Calculated properties

r2SCAN predicts that As1 Bi1 Ga2 (I-42d) (in the unit cell of Al2AsBi) has a nearest-neighbor distance averaged over all atoms of 2.546 Å and an average of the 4 shortest interatomic distances from the Ga site of 2.607 Å.
PBEsol gives V3Al (Pm-3n) (+1.5% uniaxial strain along [110], other dimensions held) a nearest-neighbor distance averaged over all atoms of 2.427 Å, a shortest V–neighbor distance in the first coordination shell of 2.345 Å and a longest V bond length in the first coordination shell of 2.987 Å.
PBEsol gives ZnHgO2 (R-3m) (remark: doubtful) a nearest-neighbor distance averaged over all atoms of 2.015 Å.
r2SCAN gives C1 Hf3 N3 Ru1 (Pm-3m) (in the unit cell of Hf3ZrCN3) a nearest-neighbor distance averaged over all atoms of 2.285 Å and an average of the 6 shortest interatomic distances from the Ru site of 2.285 Å.
r2SCAN predicts that VPd3 (Pm-3m) (+2.25% uniaxial strain along [111], other dimensions held) (remark: not the ground state) has a nearest-neighbor distance averaged over all atoms of 2.741 Å, a shortest Pd–neighbor distance in the first coordination shell of 2.741 Å and a longest Pd bond length in the first coordination shell of 2.783 Å.
HSE06 gives O3 Rb1 Ta1 (Pm-3m) (in the unit cell of KTaO3) a nearest-neighbor distance averaged over all atoms of 2.159 Å and an average of the 12 shortest interatomic distances from the Rb site of 2.820 Å.
r2SCAN gives Cd2 O4 Pb1 (C2/m) a nearest-neighbor distance averaged over all atoms of 2.135 Å, a b lattice parameter of 3.414 Å, a lattice constant c of 5.709 Å, a β (conventional cell) of 115.5 degrees and an average of the 6 shortest interatomic distances from the Pb site of 2.208 Å.
r2SCAN predicts that Al3 Au4 (I4/mmm) (+3.6% shear, axes [110] and [001]) has a nearest-neighbor distance averaged over all atoms of 2.609 Å, a shortest Al–neighbor distance in the first coordination shell of 2.588 Å and a longest Al bond length in the first coordination shell of 3.000 Å.
r2SCAN gives As1 In2 O8 Ta1 (Cmmm) (in the unit cell of Ga2TaAsO8) a nearest-neighbor distance averaged over all atoms of 1.839 Å and an average of the 6 shortest interatomic distances from the In site of 2.035 Å.
r2SCAN predicts that BaCaTe2 (R3m) (on the lattice of BaSrTe2) has a nearest-neighbor distance averaged over all atoms of 3.380 Å and an average of the 6 shortest interatomic distances from the Ca site of 3.325 Å.
r2SCAN gives delta1-MoN (+0.75% shear, axes [1-100] and [11-20]) a nearest-neighbor distance averaged over all atoms of 2.175 Å, a shortest N–neighbor distance in the first coordination shell of 2.175 Å and a longest N bond length in the first coordination shell of 2.182 Å.
r2SCAN gives MoPt2-type VPt2 (biaxially strained by -2.25% in the (010) plane, cell otherwise fixed) a nearest-neighbor distance averaged over all atoms of 2.650 Å, a shortest V–neighbor distance in the first coordination shell of 2.659 Å and a longest V bond length in the first coordination shell of 2.768 Å.
r2SCAN gives Ag2HfWO6 (R-3) (on the lattice of Na2HfWO6) a nearest-neighbor distance averaged over all atoms of 2.023 Å and an average of the 3 shortest interatomic distances from the Ag site of 2.380 Å.
HSE06 gives Sc2GaN3 (C2/c) (on the lattice of Sc2InN3) a nearest-neighbor distance averaged over all atoms of 2.218 Å and an average of the 6 shortest interatomic distances from the Ga site of 2.253 Å.
r2SCAN gives Ca2 Cs1 Rb1 Sb2 (P4mm) (in the unit cell of CsRbCa2Bi2) a nearest-neighbor distance averaged over all atoms of 3.462 Å and an average of the 4 shortest interatomic distances from the Sb site of 3.197 Å.
r2SCAN gives Ba2 S2 Se2 V1 (I4/mmm) (in the unit cell of Ba2TaS2Se2) a nearest-neighbor distance averaged over all atoms of 2.733 Å and an average of the 6 shortest interatomic distances from the V site of 2.486 Å.